| Formula | Space group | System | Functional | Remark | Isotropic component of the boron-11 hyperfine interaction [MHz] | Axial part b of the boron-11 hyperfine tensor (where A∥ = a + 2b) [MHz] |
|---|---|---|---|---|---|---|
| BN | F-43m | vacancy of B, charge -2, spin 1/2, about C3v symmetry, nucleus: B with 4 N at 1.52 to 1.59 Å, 1.52 Å from the atom with the most spin, mean of 3 alike | hybrid DFT (HSE06) | in a test radical the isotropic part was over 25% off the all-electron value | -19.3 | 2.97 |